Simulation summary

[r2SCAN meta-GGA] cobalt hafnium germanide Co₂Hf₃Ge₄ in C2/m, Si-on-Ge substitution (SiGe) (3-fold site), 1 in every 16 substituted (remark: doubtful: the cells may be in different spin or electronic states, so their differences needn't come from the stated change): density of states within about 0.4 eV of the Fermi level = 0.397 states/eV per atom, net spin moment of the cell = 6.61 μB
[DFT (PBEsol)] Al₄InAs₂Sb₃ in Cm, neutral In-on-As antisite defect (InAs) (site 2 of 2), pure-element reservoirs, 30-atom supercell: defect formation energy = 2.68 eV
[r2SCAN meta-GGA] (001)-oriented scheelite LuLiF₄ surface, t_film = 10.5 Å: surface energy = 0.83 J/m²
[DFT (PBEsol)] Y2Pt10AlGa3 in Amm2: volume = 15.6 Å³ per atom
[DFT (PBEsol)] magnesium platinum oxide MgPtO₃ in R3c, (112̄0) face, t_film = 7.7 Å: surface energy = 1.96 J/m²
[r2SCAN meta-GGA] niobium arsenide NbAs₂ in C2/m: energy of formation = -0.62 eV per atom
[r2SCAN meta-GGA] intermetallic Ca₂Ag in P6̄2m: lattice constant a = 8.255 Å, lattice constant c = 4.665 Å, density = 3.402 g/cm³, mean distance to the nearest neighbour = 3.203 Å, shortest distance between two atoms = 3.113 Å
[DFT (PBEsol)] Sc3Ni2Cu3 in P-62m: density of states within about 0.4 eV of the Fermi level = 0.715 states/eV per atom
[rev-vdW-DF2] yttrium scandium gold germanide YScAu₂Ge₂ in P3m1, Ni-on-Au substitution (NiAu) (7-fold site), 1 in every 8 substituted (remark: doubtful: it includes the strain energy of another functional's geometry): substitution energy = -0.26 eV
[PBEsol0] MgScInS4 in Imma, Se substituting for S (next to 1 In, 2 Mg and 1 Sc), 1 in 16: theoretical widest gap near the Fermi level = 2.167 eV, theoretical gap between filled and empty levels = 2.167 eV
[r2SCAN meta-GGA] (100)-oriented intermetallic BaMgAuGa₂ surface in Imm2, t_film = 4.5 Å: mean distance to the nearest neighbour = 2.731 Å, distance between the film's outermost nuclei = 3.749 Å, shortest distance between two atoms = 2.529 Å
[MGGAC] indium antimonide In₃Sb₂ in P3̄m1, (101̄0) face, t_film = 17.0 Å: work function = 4.29 eV
[MS1] calcium gadolinium oxide Ca₃Gd₄O₉ in R3, Bi-on-Ca substitution (BiCa) (site 3 of 3), 1 in every 6 substituted (remark: doubtful): largest spin moment on one atom = 6.833 μB
[AM05] titanium palladium silicide TiPdSi in Pnma, In-on-Si substitution (InSi), 1 in every 8 substituted (remark: doubtful: it includes the strain energy of another functional's geometry): substitution energy = 2.49 eV
[sX-LDA] intermetallic InSn₂, (001)-cut slab, ~7 Å thick, outermost Sn replaced by Sb (remark: doubtful): work function = 4.80 eV
[HISS] SrMg4AgZn2 in R-3m, neutral Zn interstitial, 32-atom cell: density of states within about 0.4 eV of the Fermi level = 0.343 states/eV per atom
[AM05] barium ruthenium oxide Ba₂Ru₇O₁₈ in P1̄, S-on-O substitution (SO) (site 8 of 9), 1 in every 18 substituted: density of states within about 0.4 eV of the Fermi level = 0.722 states/eV per atom, spin polarisation near the Fermi level = -0.75 %, net spin moment of the cell = 0.461 μB, largest spin moment on one atom = 0.339 μB
[rMS-RPBEl] (112̄0)-oriented intermetallic AuInBi surface in P6₃mc, t_film = 9.0 Å (remark: doubtful: it includes the strain energy of another functional's geometry): surface energy = 0.29 J/m²
[DFT (PBEsol)] La6AlSb2, (10-10) film, about 7 Å thick (on the ordered crystal's own axes), with Y for the outermost La: work function = 3.10 eV
[r2SCAN meta-GGA] RbSiH₃ in P2₁/m, neutral H-site vacancy (VH) (site 2 of 2), 30-atom simulation cell: net spin moment of the cell = 1 μB, largest spin moment on one atom = 0.059 μB
[r2SCAN meta-GGA] α-MoNiO₄, Li-on-Mo substitution (LiMo) (site 1 of 2), 1 in every 4 substituted: lattice constant a = 9.228 Å, lattice constant b = 8.733 Å, lattice constant c = 7.641 Å, mean distance from the doped site to its 4 nearest neighbours = 2.019 Å, change in volume per atom = -3.146 %
[r2SCAN meta-GGA] Sc2Se in P63/mmc: density of states within about 0.4 eV of the Fermi level = 1.274 states/eV per atom
[vdW-DF-cx] intermetallic Ba₂ZnSn in P2₁/m, Ge-on-Sn substitution (GeSn), 1 in every 8 substituted (remark: doubtful: it includes the strain energy of another functional's geometry): substitution energy = 0.20 eV
[DFT (PBEsol)] Ga₂In₅AsSb₆ in Cm, Ge-on-Ga substitution (GeGa) (next to 1 As and 3 Sb), 1 in every 6 substituted (remark: doubtful): substitution energy = 0.67 eV